First-principles data

According to r2SCAN meta-GGA, PdBe4Al in F-43m has a formation enthalpy of -0.37 eV atom⁻¹.